Simulation summary

Formula & Symmetry & Case & Method & Calculated band gap [eV] \\
\hline
(100) tetragonal AlAu3Pd4 surface & I4/mmm & 6.1 Å film & HSE & 0.0 \\